First-principles data

Calculations on a surface O atom (bonded to 3 Hf; 1.8 Å below the surface's top heavy atom; one of 3 alike) of fluorinated m-HfO$_{2}$($\bar{1}$11) at a coverage of 18.3 F atoms nm⁻² with r2SCAN ΔSCF on r2SCAN+rVV10 geometries (remark: its lab check passed, but had no case like this; the surface is metastable, as it has a lower form) yield a core-level O 1s binding energy (from the vacuum level, calibrated to one measured line) of 538.40 eV, a core-level O 1s binding-energy shift (relative to the substrate's own line) of 0.56 eV, an initial-state part of the O 1s shift (relative to the substrate's own line) of 0.30 eV and a final-state (screening) part of the O 1s shift (relative to the substrate's own line) of 0.26 eV.
With r2SCAN ΔSCF on r2SCAN+rVV10 geometries, we obtain for a surface O atom (bonded to H and Si, and to Al of the adsorbate; donating an H bond to O; 0.1 Å below the adsorbate-free surface's top heavy atom) beside intact adsorbed AlCl3 on a-SiO$_{2}$ functionalized with OH at 4.1 groups/nm² (surface coverage 0.69 nm⁻²) (remark: its lab check passed, but had no case like this; one small patch, and a learned potential made the glass; the surface is metastable, as it has a lower form) a core-level O 1s binding energy (from the vacuum level of the adsorbate-free surface, calibrated to one measured line) of 539.46 eV, a core-level O 1s binding-energy shift (relative to the substrate's own line) of 1.26 eV, an initial-state part of the O 1s shift (relative to the substrate's own line) of 1.10 eV and a final-state (screening) part of the O 1s shift (relative to the substrate's own line) of 0.16 eV.
With PBEsol ΔSCF on r2SCAN+rVV10 geometries, we obtain for a surface O atom (bonded to H and Al, and to Al of the adsorbate; donating 2 H bonds to O; 0.2 Å above the adsorbate-free surface's top heavy atom) beside the adsorbed product of the step O-H* + O-AlEt2* → (O)2AlEt* + C2H6 (earlier: AlEt3 monomer binds at O-H and loses Et as C2H6) on hydroxylated α-Al$_{2}$O$_{3}$(0001) slab carrying 15.3 bridging OH groups per square nanometer of surface (surface coverage 0.73 nm⁻²) (remark: its lab check passed, but had no case like this; the product may have lower forms) a core-level O 1s binding energy (from the vacuum level of the adsorbate-free surface, calibrated to one measured line) of 536.22 eV and a core-level O 1s binding-energy shift (relative to the substrate's own line) of 1.88 eV.
With r2SCAN ΔSCF on r2SCAN+rVV10 geometries, we obtain for a surface O atom (bonded to 2 Ru, and to Si of the adsorbate; 0.5 Å above the adsorbate-free surface's top heavy atom) beside reacted Si2Cl6 (split into Cl4Si2 (on O and Ru) and 2 × Cl (on Ru)) on O-precovered Ru(0001) (0.25 ML, hcp sites, 2×2) (surface coverage 0.99 nm⁻²) (remark: its lab check passed, but had no case like this; other products may be lower) a core-level O 1s binding energy (from the Fermi level, calibrated to one measured line) of 530.54 eV.